Computed values

When substitutional lithium on the gallium site next to substitutional arsenic on the nitrogen site in wurtzite GaN (charge +1, spin 1/2, about C1 symmetry, nucleus: Ga with 3 N at 1.91 to 1.94 Å and 1 As at 2.46 Å, 2.46 Å from the atom with the most spin) is calculated with PBEsol on HSE06 geometries (remark: a lower, rearranged state exists), the nuclear quadrupole coupling constant (NQCC) of gallium-69 is 27.3 MHz and the Voronoi spin population of the atom is 0.046 electrons.
When substitutional carbon on the oxygen site in β-Ga2O3 (charge -1, spin 1/2, on the O site with 3 Ga at a mean 1.87 Å, about Cs symmetry, nucleus: Ga with 1 C at 1.90 Å and 5 O at 1.97 to 2.24 Å, 1.9 Å from the atom with the most spin) is calculated with HSE06, the nuclear quadrupole coupling constant (NQCC) of gallium-69 is -62.4 MHz, the asymmetry of the EFG tensor is 0.34, the Voronoi spin population of the atom is 0.007 electrons, the s-orbital spin population in the atom's PAW sphere is -0.011 electrons, the l = 1 component of the spin population in the atom's PAW sphere is -0.001 electrons and the d-orbital spin population in the atom's PAW sphere is 0.010 electrons.